According to DFT (PBEsol), Mn_Ni in CoNi₃Si₈ (No. 221) (1 in 6) has a unit cell dimension a of 5.353 Å, a mean dopant–neighbour distance over the 8 closest atoms of 2.296 Å and a volumetric strain based on volume per atom of -0.008 %.
At the DFT (PBE) level, SnSi₃Ge₄ (No. 8) shows a unit cell dimension a of 15.07 Å, a cell length b of 4.044 Å, a lattice constant c of 7.017 Å and an angle β between the conventional lattice vectors a and c of 117.5 deg.